- ZnGa2SiN4 in I-42m: HSE calculated energy band gap 3.92 eV
- Y2CoAl8 in P4/mmm, spin-orbit: if heavy: phonons alone in r2SCAN, at 300 K phonon contribution to the electrical resistivity at 300 K 12.95 uOhm cm, r2SCAN electron mean free path at 300 K, including any spin-orbit correction 13.9 nm